Calculated properties

Task: estimate the HSE06 result for tetragonal SiTe2 (I4/mcm) (at 1.5 GPa).
Answer: volume per atom 25.1 A^3/atom